DFT results

Formula & Symmetry & Method & Result \\
\hline
Zr$_{3}$GeSn$_{2}$ & P3m1 & r2SCAN meta-GGA & lowest optical phonon at the zone centre (negative if imaginary) 14.43 cm⁻¹ \\
monoclinic KLiPdO2 & C2/m, No. 12 & HSE06 hybrid DFT & theoretical smallest direct gap 2.835 eV \\